formula & symmetry & system & method & remark & result \\
\hline
orthorhombic Ca$_{2}$La$_{2}$Ir$_{8}$As$_{5}$P$_{3}$ & Imm2 & - & DFT-PBEsol & - & heat of formation -0.72 eV per atom \\
trigonal NaLiZnTe$_{2}$(11$\bar{2}$0) slab & P3m1 & film 11.0 angstroms in thickness & DFT-r2SCAN & - & surface formation energy 0.29 J m⁻² \\
NiAgAl2 & P4/mmm & (110) surface, 8.2 Å film & DFT-r2SCAN & doubtful & density of states within about 0.2 eV of the Fermi energy 0.435 states/eV per atom \\
orthorhombic TiFeH & Pmma & - & DFT-HSE06 & doubtful: the cells may be in different spin or electronic states, so their differences needn't come from the stated change & average volume per atom 9.2 Å^3/atom \\